Formula, Space group, Theory, Result
Pd6Pt5In, Cmmm, r2SCAN meta-GGA, absorptive part of the interband relative permittivity at 0.5 eV 133; absorptive part of the interband relative permittivity at 0.75 eV 77; absorptive part of the interband relative permittivity at 1 eV 54; absorptive part of the interband relative permittivity at 1.25 eV 39; absorptive part of the interband relative permittivity at 1.5 eV 30; absorptive part of the interband relative permittivity at 2 eV 18
TiNi4Zn, F-43m, r2SCAN meta-GGA, absorptive part of the interband relative permittivity at 3 eV 12; absorptive part of the interband relative permittivity at 5 eV 7.9
Zr6SbN, R-3, r2SCAN meta-GGA, absorptive part of the interband relative permittivity at 0.5 eV 74; absorptive part of the interband relative permittivity at 0.75 eV 46; absorptive part of the interband relative permittivity at 1 eV 32; absorptive part of the interband relative permittivity at 1.25 eV 25; absorptive part of the interband relative permittivity at 1.5 eV 28; absorptive part of the interband relative permittivity at 2 eV 20
Y6Au5Sn, Cmmm, r2SCAN meta-GGA, absorptive part of the interband relative permittivity at 0.5 eV 85; absorptive part of the interband relative permittivity at 0.75 eV 43; absorptive part of the interband relative permittivity at 1 eV 25; absorptive part of the interband relative permittivity at 1.25 eV 17; absorptive part of the interband relative permittivity at 1.5 eV 14; absorptive part of the interband relative permittivity at 2 eV 11
Rh7Pt3, C2/m, r2SCAN meta-GGA, absorptive part of the interband relative permittivity at 0.5 eV 100; absorptive part of the interband relative permittivity at 0.75 eV 68; absorptive part of the interband relative permittivity at 1 eV 56; absorptive part of the interband relative permittivity at 1.25 eV 47; absorptive part of the interband relative permittivity at 1.5 eV 41; absorptive part of the interband relative permittivity at 2 eV 27
Bi2Sn3Te6, R3m, r²SCAN+rVV10, absorptive part of the interband relative permittivity at 3 eV 15; absorptive part of the interband relative permittivity at 5 eV 4.4
HfPd9Sb2, P4/mmm, r2SCAN meta-GGA, absorptive part of the interband relative permittivity at 3 eV 15; absorptive part of the interband relative permittivity at 5 eV 7.6
La5In, Cmmm, r2SCAN meta-GGA, absorptive part of the interband relative permittivity at 0.5 eV 113; absorptive part of the interband relative permittivity at 0.75 eV 65; absorptive part of the interband relative permittivity at 1 eV 56; absorptive part of the interband relative permittivity at 1.25 eV 50; absorptive part of the interband relative permittivity at 1.5 eV 36; absorptive part of the interband relative permittivity at 2 eV 21